First-principles data

Crystal	Symmetry	Functional	Maximum TSM electromechanical coupling k² [%]	Highest e31,f under substrate clamping [C/m2]	Highest figure of merit for piezoelectric energy harvesting [GPa]
BaCaSn₂O₆	Pmn2₁	r²SCAN	0.5	0.28	0.56
MgZnO2	P3m1	r²SCAN	54.5	2.77	49.9
KSmP₂S₆	P2₁	r²SCAN	1.1	0.19	0.51
ZnIn₂TeSe₃	P1	r²SCAN+rVV10 and r²SCAN	1.8	0.22	0.48
MnGeTeO₆	P312	r²SCAN+U and HSE06	0.0	0.09	0.08
gamma-InSe	R3m	r²SCAN+rVV10 and r²SCAN	0.2	0.04	0
Cu₂Al₂TeSe₃	C2	r²SCAN	0.0	0.05	0
zinc-blende AlP	F4̄3m	r²SCAN	0.0	0.00	0
Ta9VO25	I-4	r²SCAN	0.1	0.25	0.1
BaCaMgBi2	Cmc21	r²SCAN+rVV10 and r²SCAN	2.1	0.46	1.2
CaZrV₂O₈	I4̄m2	r²SCAN	0.1	0.12	0.08
Co₃TeO₆	R3	r²SCAN+U and HSE06	1.0	0.33	1.3
MgBeSi₂P₄	I4̄	r²SCAN	0.1	0.06	0
NbNiGa	F4̄3m	r²SCAN	0.0	0.13	0.05
Ta₃W(PO₄)₆	R3	r²SCAN+U and HSE06	0.2	0.12	0.19
LuGaO₃	P6₃cm	r²SCAN	0.1	0.12	0.1
MgHgSe₂	Pna2₁	r²SCAN+rVV10 and r²SCAN	3.7	0.40	1.5
Cu2HgSiSe3S	Cm	r²SCAN	4.6	0.60	2.6
InGa₃Se₄	P6₃mc	r²SCAN+rVV10 and r²SCAN	0.0	0.03	0.02
KCa(CO₃)F	P6̄m2	r²SCAN	2.5	0.36	1.7
Bi₂ZnPdO₆	R3	r²SCAN	38.9	3.95	31.4
YbMgNiH4	P213	r²SCAN	0.1	0.11	0.03
Sr₂Al₂SiO₇	P2₁	r²SCAN	1.4	0.27	1.0
K₂Ca₂(CO₃)₃	R3	r²SCAN	16.1	0.70	6.6